Cu1 Pd1 Sn2 (010) surface [Pnnm], 10.6 Å thick layer
functional: RPBE
remark: doubtful: it includes the strain energy of another functional's geometry
surface energy per unit area: 0.7 J/m2

MnP-type NiSi [Pnma], (001) surface, 11.2 Å film
functional: PET-OMat-S (machine-learned potential)
surface energy per unit area: 1.8 J/m2

ZrTa2C3 [Immm], (010) surface, 6.8 Å film
functional: DFT (r2SCAN)
remark: doubtful: it includes the strain energy of another functional's geometry
surface energy per unit area: 1.6 J/m2

Al1 As2 In2 Sb1 (100) surface [Imm2], 6.5 Å thick layer
functional: DFT (LDA)
remark: doubtful: it includes the strain energy of another functional's geometry
surface energy per unit area: 0.7 J/m2

Ge (0001) surface [P63/mmc], 12.4 Å thick layer
functional: revPBE
remark: doubtful: it includes the strain energy of another functional's geometry
surface energy per unit area: 0.3 J/m2
measured: Ge (Fd-3m): surface energy = 1.06 J/m² ({111} implied)

Cl1 N1 Ti2 (10-10) surface [P-3m1], 10.5 Å thick layer
functional: DFT-PBEsol
surface energy per unit area: 0.7 J/m2

Cl2 Cu1 Na1 (11-20) surface [P3m1], 8.1 Å thick layer
functional: PBE+D2
remark: doubtful: it includes the strain energy of another functional's geometry
surface energy per unit area: 0.1 J/m2

Ca1 Mo1 O4 (001) surface [I41/a], 11.1 Å thick layer
functional: DFT (LDA)
surface energy per unit area: 0.7 J/m2

monoclinic GaAlO3 (100) surface, 17.5 Å thick layer
functional: DFT-PBE
remark: doubtful: it includes the strain energy of another functional's geometry
surface energy per unit area: 0.8 J/m2

α-Ta2C (10-10) surface, 8.0 Å thick layer
functional: DFT-PBEsol
surface energy per unit area: 3.9 J/m2

MgZn3O4 [R3m], (11-20) surface, 6.4 Å film
functional: DFT (r2SCAN)
surface energy per unit area: 1.2 J/m2

alpha-cristobalite SiO2 [P43212], (001) surface, 5.3 Å film
functional: PET-OMAD-S (machine-learned potential)
surface energy per unit area: 2.0 J/m2
measured: SiO2 (amorphous): mean surface energy = 0.26 J/m² (296 K, total surface energy (enthalpy), heat of solution)

Mo1 N1 Ti1 (100) surface [I-4m2], 6.4 Å thick layer
functional: DFT (LDA)
remark: doubtful: it includes the strain energy of another functional's geometry
surface energy per unit area: 2.4 J/m2

TiO2 [Pnma], (001) surface, 4.5 Å film
functional: AM05
remark: doubtful: it includes the strain energy of another functional's geometry
surface energy per unit area: 0.9 J/m2
measured: TiO2 (rutile, P42/mnm): mean surface energy = 2.2 J/m² (calorimetry)

Ge1 Te4 Zr1 (110) surface [Cmc21], 11.5 Å thick layer
functional: DFT-PBE
remark: doubtful: it includes the strain energy of another functional's geometry
surface energy per unit area: 0.5 J/m2

fluorite-type CoSi2 (110) surface, 9.4 Å thick layer
functional: revPBE
remark: doubtful: it includes the strain energy of another functional's geometry
surface energy per unit area: 1.6 J/m2

Cd1 S1 Se4 Zn4 (100) surface [Imm2], 4.1 Å thick layer
functional: DFT-PBE
surface energy per unit area: 0.2 J/m2

zinc-blende GaP (110) surface [F-43m], 5.8 Å thick layer
functional: DFT-PBEsol
surface energy per unit area: 0.9 J/m2
measured: surface energy = 1.5 J/m² (single crystal, (110) face, indentation bend fracture)

Ni1 Sb2 (100) surface [Pnnm], 7.8 Å thick layer
functional: DFT (LDA)
remark: doubtful: it includes the strain energy of another functional's geometry
surface energy per unit area: 1.4 J/m2

C3 Nb1 Ta2 (010) surface [Immm], 6.7 Å thick layer
functional: DFT-PBE
surface energy per unit area: 1.5 J/m2

BeZn2S2Se [Imm2], (010) surface, 5.6 Å film
functional: DFT-PBE
remark: doubtful: it includes the strain energy of another functional's geometry
surface energy per unit area: 0.6 J/m2

Al1 As1 Ni2 (010) surface [Pmn21], 10.8 Å thick layer
functional: MACE-MPA-0 (machine-learned potential)
surface energy per unit area: 1.7 J/m2

Al2 Ga1 N3 (010) surface [Imm2], 14.1 Å thick layer
functional: PBE+D3(BJ)
surface energy per unit area: 2.7 J/m2

Co1 Pd1 (11-20) surface [P-6m2], 9.3 Å thick layer
functional: DFT-PBEsol
surface energy per unit area: 2.1 J/m2